Task: estimate the optB88-vdW result for the (001) surface of Ta3N5 [Cmcm] (5.1 Å film) (remark: doubtful: it includes the strain energy of another functional's geometry).
Answer: surface energy 2.0 J/m²

Task: estimate the PET-OMAD-S (machine-learned potential) result for a (11-20) slab of In2NP [P3m1] (3.9 Å thick film).
Answer: surface energy 0.5 J/m²

Task: estimate the DFT (LDA) result for a (11-20) slab of Cr2SbTe [P-6m2] (4.0 Å thick film) (remark: doubtful: it includes the strain energy of another functional's geometry).
Answer: surface energy 0.8 J/m²

Task: estimate the DFT (LDA) result for a (1 1 0) slab of rocksalt cesium chloride (12.2 Å thick film) (remark: doubtful: it includes the strain energy of another functional's geometry).
Answer: surface energy 0.3 J/m²

Task: estimate the DFT (r2SCAN) result for a (0 1 0) slab of IrSi2Ti [P2_1/m] (4.0 Å thick film) (remark: doubtful: it includes the strain energy of another functional's geometry).
Answer: surface energy 1.5 J/m²

Task: estimate the DFT (LDA) result for a (1 1 0) slab of AlC2Zr [P4/mmm] (6.8 Å thick film).
Answer: surface energy 1.4 J/m²

Q: What does PET-MAD-S 1.6 (machine-learned potential) give for a (1 1 0) slab of ordered Sc0.8Al0.2N [I4/mmm] (6.7 Å thick film)?
A: The surface energy is 1.3 J/m².

Task: estimate the DFT-PBEsol result for a (1 1 0) slab of InLuNiZn [F-43m] (9.1 Å thick film).
Answer: surface energy 1.2 J/m²

Task: estimate the DFT (r2SCAN) result for a (11-20) slab of AlCCrNb [P-6m2] (6.0 Å thick film) (remark: doubtful: it includes the strain energy of another functional's geometry).
Answer: surface energy 2.3 J/m²

Q: What does DFT-PBE give for a (1 1 0) slab of ordered Sc0.5In0.5N [P4/mmm] (4.6 Å thick film)?
A: The surface energy is 0.9 J/m².

Q: What does DFT (r2SCAN) give for a (11-20) slab of magnesium silicon nitride [P3m1] (10.8 Å thick film)?
A: The surface energy is 0.9 J/m².

Q: What does vdW-DF-cx give for the (10-10) surface of Hf2InC MAX phase [P63/mmc] (14.4 Å film) (remark: doubtful: it includes the strain energy of another functional's geometry)?
A: The surface energy is 2.8 J/m².

Q: What does DFT-PBE give for the (100) surface of NbGeSb [P4/nmm] (7.4 Å film) (remark: doubtful: it includes the strain energy of another functional's geometry)?
A: The surface energy is 1.4 J/m².

Q: What does DFT-PBE give for a (0 1 0) slab of ordered Sn0.4Ge0.6Se0.2Te0.8 [Cm] (8.5 Å thick film) (remark: doubtful: it includes the strain energy of another functional's geometry)?
A: The surface energy is 0.1 J/m².

Task: estimate the SevenNet-l3i5 (machine-learned potential) result for the (001) surface of LiInO2 [I41/amd] (7.0 Å film).
Answer: surface energy 0.7 J/m²

Task: estimate the revPBE+D3(BJ) result for the (010) surface of Ba2Bi3 [Immm] (11.7 Å film) (remark: doubtful: it includes the strain energy of another functional's geometry).
Answer: surface energy 0.7 J/m²

Q: What does DFT-PBEsol give for a (11-20) slab of ClKO3 phase II [R3m] (11.4 Å thick film)?
A: The surface energy is 0.1 J/m².

Q: What does rigid-ion Morse (force field) give for a (1 0 0) slab of ordered Mg0.4Zn0.6O [C2/m] (13.6 Å thick film)?
A: The surface energy is 1.4 J/m².

Q: What does AM05 give for the (11-20) surface of PtAgCu3 [R3m] (4.1 Å film) (remark: doubtful: it includes the strain energy of another functional's geometry)?
A: The surface energy is 2.0 J/m².

Task: estimate the PBE+D3 result for the (100) surface of In5As4Sb [I-4m2] (4.4 Å film) (remark: doubtful: it includes the strain energy of another functional's geometry).
Answer: surface energy 0.5 J/m²

Q: What does PET-MAD-S 1.6 (machine-learned potential) give for the (100) surface of Sc2Ni2Sn [P4/mbm] (7.0 Å film)?
A: The surface energy is 1.6 J/m².

Task: estimate the DFT (LDA) result for the (11-20) surface of SrGaAl [P-6m2] (10.9 Å film) (remark: doubtful: it includes the strain energy of another functional's geometry).
Answer: surface energy 1.2 J/m²

Q: What does DFT-PBEsol give for the (100) surface of AlWMo [I4mm] (8.1 Å film)?
A: The surface energy is 3.1 J/m².

Q: What does DFT-PBEsol give for a (1 0 0) slab of AgCu2Sn [Pmn2_1] (6.7 Å thick film)?
A: The surface energy is 1.0 J/m².

Q: What does rigid-ion Morse (force field) give for a (0 0 1) slab of rocksalt manganese monoxide [Fm-3m] (13.0 Å thick film) (remark: not the ground state)?
A: The surface energy is 1.0 J/m².

Q: What does PET-OMAD-S (machine-learned potential) give for a (0 1 0) slab of ordered Mg0.5Zn0.5O [C2/m] (4.5 Å thick film)?
A: The surface energy is 2.0 J/m².

Q: What does DFT-PBE give for a (1 0 0) slab of rutile ruthenium(IV) oxide (6.7 Å thick film) (remark: doubtful: it includes the strain energy of another functional's geometry)?
A: The surface energy is 1.4 J/m².

Q: What does DFT-PBEsol give for the (110) surface of AlFe [Pm-3m] (4.0 Å film)?
A: The surface energy is 2.0 J/m².

Task: estimate the DFT-PBE result for a (10-10) slab of B2TaZr [R-3m] (3.9 Å thick film).
Answer: surface energy 2.8 J/m²

Q: What does DFT-PBE give for a (0 1 0) slab of GeNiPdSi [Pmc2_1] (6.1 Å thick film)?
A: The surface energy is 1.4 J/m².

Q: What does DFT (LDA) give for a (0 1 0) slab of H-lanthanum borate (7.7 Å thick film) (remark: doubtful: it includes the strain energy of another functional's geometry)?
A: The surface energy is 1.3 J/m².

Q: What does RPBE give for a (1 0 0) slab of NbS4Ti [Cmmm] (12.5 Å thick film) (remark: doubtful: it includes the strain energy of another functional's geometry)?
A: The surface energy is 0.1 J/m².